First-principles data

## Ni6Cu2SnPb11 (space group Pm)
DFT (PBEsol) results
volume: 21.0 Å3/atom

## FeSi2 (space group Cmce), at 6 GPa
DFT (PBEsol) results
remark: doubtful: two programs disagree under PBEsol
average electron effective mass: 4.86 m₀

## UPtSn (space group P-62m), +0.5% uniaxial strain along [1-100]
hybrid DFT (HSE06) results
N(E) within ~0.2 eV of E_F: 0.379 states/eV per atom
spin polarization near the Fermi level: 63.16 %
largest local magnetic moment (spin contribution): 2.627 μB

## A-type lanthanum oxide, +1.8% shear strain between [11-20] and [1-100]
hybrid DFT (HSE06) results
calculated E_gap: 5.29 eV
observed: unstrained La2O3 (P-3m1): band gap = 6.0 eV

## Lu3As2Se (space group P-3m1)
DFT (r2SCAN) results
mass density: 9.153 g/cc
average nearest-neighbour interatomic distance: 2.802 angstrom
cell parameter a: 4.010 angstrom
cell length c: 9.818 angstrom
mean Lu-site bond distance (CN = 6): 2.836 angstrom

## AlNi2Mg (space group P4/mmm)
r2SCAN+rVV10 results
ΔH_f: -0.40 eV per atom

## Mn6WMo2Si3 (space group C2/m)
hybrid DFT (HSE06) results
ΔH_f: 0.53 eV per atom

## In2ScKBr6 (space group R3)
PET-OMat-S (machine-learned potential) results
lowest zone-center optical phonon frequency (negative if imaginary): 34.52 cm^-1